crystal; space group; system; theory; remark; calculated minimum direct energy gap [eV]
trigonal MgZnSSe; P3m1, #156; (11-20) facet, 4.0-Å-thick slab; HSE06@PBE; -; 4.107
alpha-calcium dihydride; -; (010) facet, 7.1-Å-thick slab; HSE06; doubtful: the step to a band edge, which was taken from another method's bands, may not hold here; 3.986